uranium diantimonide in P4/nmm, silicon on the antimony site (Si$_{Sb}$) (5-fold site), 1 in 16 by PBEsol -> substitution energy 1.08 eV
WMo2Ru5 in Fmm2, neutral Ru-on-Mo antisite, 32-atom cell, from the pure elements by PBEsol -> E$_{f}$ -0.14 eV
AgGeSiP$_{3}$ in Cm, iron on the germanium site (Fe$_{Ge}$), 16.7% Fe by WC -> near-Fermi-level density of states (DOS, window half-width ≈ 0.4 eV) 0.201 states/eV per atom, spin polarization P close to the Fermi level -2.38 %, net spin magnetic moment per cell 1.215 Bohr magnetons, maximum site-projected spin moment 0.935 Bohr magnetons
Bi$_{4}$Ti(001) in C2/c, 6.8 Å film by r2SCAN (remark: doubtful: the cells may differ in a second way, such as a distortion that only some of them made, so their differences needn't come from the stated change) -> specific surface energy 0.19 J/m^2
Ge$_{7}$Si in Pm, phosphorus on the germanium site (P$_{Ge}$) (site 7 of 7), 1 in 28 by r2SCAN -> a 6.546 Å, cell length b 3.981 Å, cell length c 6.863 Å, mean dopant–neighbour distance over the 4 closest atoms 2.402 Å, change in cell volume per atom -0.226 %
VAu$_{3}$Se$_{4}$ in P$\bar{4}$3m by rSCAN -> volume per atom 27.6 Å³/atom
GaCo$_{3}$Sc$_{2}$(10$\bar{1}$0) in P6$_{3}$/mmc, 4.3 Å film by r²SCAN+rVV10 -> near-Fermi-level density of states (DOS, window half-width ≈ 0.2 eV) 0.547 states/eV per atom, spin polarization P close to the Fermi level -29.09 %, maximum site-projected spin moment 1.920 Bohr magnetons
hcp Co in P63/mmc, Ir substituting for Co, 1 in 36 by PBEsol -> substitution energy 0.19 eV
RuLa$_{2}$SrO$_{6}$ in R$\bar{3}$ by HSE12s -> calculated largest E$_{g}$ near the Fermi energy 2.654 eV, calculated E$_{gap}$ (HOMO-LUMO) 2.654 eV, maximum site-projected spin moment 1.702 Bohr magnetons
Ti$_{5}$Ge$_{3}$ in P6$_{3}$/mcm, platinum on the germanium site (Pt$_{Ge}$), 1 in 12 by PET-OMAD-S (machine-learned potential) -> substitution energy 0.44 eV
chalcopyrite copper aluminium diselenide in I$\bar{4}$2d, carbon on the selenium site (C$_{Se}$), 5% C by LDA -> calculated largest E$_{g}$ near the Fermi energy 0.995 eV, calculated E$_{gap}$ (HOMO-LUMO) 0.000 eV; vs lab value: undoped CuAlSe2 (chalcopyrite, I-42d): band gap 2.67 eV
Pu2O2S in P-3m1, neutral H interstitial, 30-atom cell by r2SCAN -> net spin magnetic moment per cell 59 Bohr magnetons, maximum site-projected spin moment 4.888 Bohr magnetons